## SnAs3 in Pmm2
r²SCAN results
remark: without LO-TO splitting
highest zone-center phonon: 228 cm-1